DFT results

Q: What does r2SCAN give for Ti4Ta2C5 in C2/m?
A: The E_form is -0.96 eV atom⁻¹.

Q: What does r2SCAN give for Sc3AlO6 in R3?
A: The E_form is -3.65 eV atom⁻¹.

Q: What does r2SCAN give for GeSi23O48 in Cmmm, No. 65 (spin polarisation off)?
A: The E_form is -2.82 eV atom⁻¹.

Q: What does r2SCAN give for AcN (actinium nitride) in P63mc, No. 186?
A: The E_form is -1.29 eV atom⁻¹.

Task: estimate the HSE06 result for Bi8In3Nb4AsO28 in P2/m.
Answer: E_form -1.68 eV atom⁻¹

Q: What does rev-vdW-DF2 give for MgSnF4 in C2, No. 5?
A: The E_form is -2.98 eV atom⁻¹.

Task: estimate the r2SCAN+rVV10 result for Ag3ZnAl2 in Pmmn, No. 59.
Answer: E_form -0.04 eV atom⁻¹

Task: estimate the r2SCAN result for Zr4GaC2 in P63/mmc, No. 194.
Answer: E_form -0.78 eV atom⁻¹

Task: estimate the r2SCAN result for Al3BC3 in P63/mmc, No. 194.
Answer: E_form -0.22 eV atom⁻¹

Task: estimate the r2SCAN result for Y6Bi17IrO36 in P1, No. 1.
Answer: E_form -1.83 eV atom⁻¹

Q: What does r2SCAN give for LuAg2Cd in Fm-3m?
A: The E_form is -0.25 eV atom⁻¹.

Task: estimate the r2SCAN result for DyMg2In3 in P4/mmm, No. 123.
Answer: E_form -0.29 eV atom⁻¹

Q: What does r2SCANh give for ordered MgSn0.5Ge0.5S3O12 in R3, No. 146?
A: The E_form is -1.72 eV atom⁻¹.

Task: estimate the r2SCAN result for Ni4CuZn3 in P4/mmm.
Answer: E_form -0.18 eV atom⁻¹

Q: What does r2SCAN give for YZr4N5 in R-3m, No. 166?
A: The E_form is -1.95 eV atom⁻¹.

Task: estimate the r2SCAN result for Ti5VRh6 in Immm.
Answer: E_form -0.78 eV atom⁻¹

Task: estimate the r2SCAN result for MoCoGe in Pnma, No. 62.
Answer: E_form -0.07 eV atom⁻¹

Q: What does MS2 give for NaZr63 in Im-3m?
A: The E_form is 0.12 eV atom⁻¹.

Q: What does r2SCAN give for Sc2Mg2Cu in I4/mmm, No. 139?
A: The E_form is -0.13 eV atom⁻¹.

Task: estimate the r2SCAN result for DyNbO4 (dysprosium niobate) in C2/c, No. 15.
Answer: E_form -3.49 eV atom⁻¹

Task: estimate the r2SCAN result for Y4Pt3 in R-3, No. 148.
Answer: E_form -1.17 eV atom⁻¹

Task: estimate the r2SCAN result for Er4Ni3Si in Pmm2, No. 25.
Answer: E_form -0.57 eV atom⁻¹

Q: What does r2SCAN give for AgZn2GaS4 in I-4, No. 82?
A: The E_form is -0.79 eV atom⁻¹.

Q: What does r2SCAN give for SrCaPb in Pnma?
A: The E_form is -0.76 eV atom⁻¹.

Task: estimate the r2SCAN result for Tl2GeF6 (thallium hexafluorogermanate) in Fm-3m, No. 225.
Answer: E_form -2.46 eV atom⁻¹

Q: What does r2SCAN give for PbCu2CdSe3S in Cm, No. 8?
A: The E_form is -0.40 eV atom⁻¹.

Q: What does r2SCAN+rVV10 give for Sc5SbAs2 in Pnma, No. 62?
A: The E_form is -1.09 eV atom⁻¹.

Q: What does r2SCAN+rVV10 give for NaCaSc3Te6 in C2?
A: The E_form is -1.51 eV atom⁻¹.

Q: What does r2SCAN give for BaZnBi2 in I4/mmm, No. 139?
A: The E_form is -0.61 eV atom⁻¹.

Task: estimate the r2SCAN result for Zr2Al3C4 in P63/mmc.
Answer: E_form -0.61 eV atom⁻¹

Q: What does vdW-DF3-opt2 give for TaTeS in P21/m, No. 11?
A: The E_form is -0.73 eV atom⁻¹.

Task: estimate the r2SCAN result for Zr4AsTe5 in C2/m.
Answer: E_form -1.10 eV atom⁻¹